First-principles data

Q: What does r²SCAN give for Be3Nb (R-3m, no. 166)?
A: The cell parameter a is 4.562 Å and the length of lattice vector c is 21.00 Å.
Measurements on it find a = 4.561, c = 21.05 Å (hR12).

Task: estimate the HSEsol+SOC result for the (100) surface plane of BaZnP (C2/m, no. 12) (film 11.4 angstroms in thickness) (remark: doubtful: this k-mesh is coarse for a metal).
Answer: E_vac − E_CBM 2.82 eV

Q: What does SOGGA give for the (101) surface plane of WPd5Cu4 (P4/mmm, no. 123) (film 11.0 angstroms in thickness)?
A: The E_vac − E_F is 4.68 eV.

Task: estimate the r²SCAN result for the (100) surface plane of ZrTi2C3 (I4/mmm, no. 139) (film 9.4 angstroms in thickness).
Answer: calculated VBM–CBM gap 0.00 eV

Task: estimate the GGA-PBEsol result for Ni6Zn2N (Fm-3m).
Answer: ν (Hill average) 0.356, aggregate compressional wave velocity V_P 5.830 km/s, isotropic aggregate V_S 2.754 km/s and elastic-constant Debye temperature T_D 422.7 K

Q: What does GGA-PBEsol give for a neutral Se vacancy in Cd4S3Se (Pm) (32-atom cell, from the pure elements)?
A: The defect formation enthalpy ΔH_f is 2.51 eV.

Task: estimate the HSE result for a (0001) slab of Ag3Ga2 (thickness ~11 Å, Al replacing the outermost Ga atoms) (remark: doubtful: the cells may differ in a second way, such as a distortion that only some of them made, so their differences needn't come from the stated change).
Answer: E_vac − E_F 4.42 eV

Q: What does r²SCAN give for the (10-11) surface plane of La4Ga2Al (R-3m, no. 166) (film 4.4 angstroms in thickness)?
A: The density of states N(E) averaged over approximately E_F ± 0.2 eV is 1.167 states/eV per atom.

Task: estimate the LAK result for Vac_{Hf} (q = 0) in Mg2HfO4 (Fd-3m, no. 227) (supercell size: 28 atoms).
Answer: calculated widest gap in the density of states around E_F 3.434 eV and calculated energy gap between occupied and unoccupied states 3.434 eV

Task: estimate the HSE result for the (11-20) surface plane of TaRuGe (P-6m2, no. 187) (film 10.6 angstroms in thickness).
Answer: calculated VBM–CBM gap 0.00 eV

Q: What does r²SCAN give for Cu2Ni3Sn2 (Cm, no. 8)?
A: The cell parameter a is 11.78 Å, the cell length b is 3.904 Å, the length of lattice vector c is 4.925 Å, the mass density is 8.510 g/cm3, the average nearest-neighbor distance ⟨d_NN⟩ is 2.458 Å and the lattice angle β of the conventional cell is 111.4 degrees.

Task: estimate the PET-OMAD-S+D3(BJ) (machine-learned potential) result for MgZn3Ga2P2N8 (P1, no. 1).
Answer: isotropic aggregate V_S 4.230 km/s and elastic-constant Debye temperature T_D 641.3 K

Q: What does GGA-PBEsol give for the (110) surface of MgHfZrZn (P4mm) (6.5 Å film)?
A: The surface energy σ is 1.59 J/m^2.

Q: What does r²SCAN give for Vac_{O} (q = 0) (site 8 of 9) in La2Y3LuO9 (P3m1, no. 156) (45-atom simulation cell, with respect to the elemental phases)?
A: The defect formation enthalpy ΔH_f is 7.03 eV.

Q: What does HSEsol give for the (100) surface plane of Fe2Pt3 (Fdd2, no. 43) (film 9.2 angstroms in thickness)?
A: The magnetization M is 1.61 μB per atom.

Task: estimate the GGA-PBEsol result for the (110) surface of Zr4NiZn3 (P4/mmm) (11.5 Å film).
Answer: E_vac − E_F 4.07 eV

Task: estimate the GGA-PBEsol result for Pd4Cu3In2 (C2/m, no. 12).
Answer: B_0 160 GPa

Q: What does GGA-PBEsol give for ordered Sr2.5Ca0.5Sn5 (Amm2, no. 38)?
A: The cell volume per atom is 29.7 Å3/atom.

Task: estimate the r²SCAN result for Vac_{Mn} (q = 0) in CeMnSi (P4/nmm, no. 129) (24-atom simulation cell, with respect to the elemental phases) (remark: doubtful: it includes the strain energy of another functional's geometry).
Answer: defect formation enthalpy ΔH_f 0.77 eV

Q: What does PBEsol+U give for Cr_{Sn} in rock-salt SnTe (1-in-16 replacement)?
A: The cell spin magnetic moment is 4.003 Bohr magnetons and the maximum local spin moment is 4.201 Bohr magnetons.

Task: estimate the r²SCAN+D3(BJ)-ATM result for Si_{P} in SrTiP2O8 (C2/c, no. 15) (1-in-8 replacement) (remark: doubtful: it includes the strain energy of another functional's geometry).
Answer: substitution energy 1.53 eV

Q: What does r²SCAN+SOC give for the (001) surface of BaCuSi (P213) (6.5 Å film) (remark: doubtful: it includes the strain energy of another functional's geometry)?
A: The surface energy σ is 0.74 J/m^2.

Task: estimate the HSE12 result for the (010) surface plane of ordered InP0.5As0.5 (Cm, no. 8) (film 10.6 angstroms in thickness).
Answer: ionization potential 5.56 eV

Q: What does SevenNet-l3i5 (machine-learned potential) give for Vac_{Ni} (q = 0) (site 1 of 5) in Ni7Sn8 (P2/m, no. 10) (30-atom supercell, Ni-rich conditions)?
A: The defect formation enthalpy ΔH_f is 0.33 eV.

Q: What does r²SCAN+D3(BJ)-ATM give for the (001) surface plane of NaScGe2O6 pyroxene (film 8.0 angstroms in thickness)?
A: The E_vac − E_CBM is 3.74 eV.

Q: What does r²SCAN give for the (001) surface of Ti5Mo (P-1) (19.8 Å film)?
A: The surface energy σ is 1.97 J/m^2.

Task: estimate the r²SCAN result for β-KBH4.
Answer: calculated widest gap in the density of states around E_F 6.547 eV and calculated energy gap between occupied and unoccupied states 6.547 eV

Q: What does r²SCAN give for V3GeO8 (Immm, no. 71)?
A: The spectral reflectance at 589 nm is 28.83 %, the real part of the complex refractive index at 589 nm is 3.277, the imaginary part of the refractive index at 589 nm is 0.351, the real part of the complex refractive index at 193 nm is 2.307 and the imaginary part of the refractive index at 193 nm is 1.213.

Task: estimate the HSE result for He_{i} (q = 0) in LaCu2O4 (I4_1/a, no. 88) (supercell size: 28 atoms).
Answer: cell spin magnetic moment 4 Bohr magnetons

Q: What does LMBJ give for Be3HgS4 (P-43m, no. 215)?
A: The effective mass of electrons is 0.26 m₀.

Q: What does GGA-PBEsol give for B2Al3N5 (Imm2) (remark: doubtful)?
A: The hole conductivity effective mass (directional harmonic mean) is 0.803 m₀.

Q: What does TM give for FrCuO2 (Cmcm, no. 63)?
A: The calculated smallest direct gap is 1.480 eV.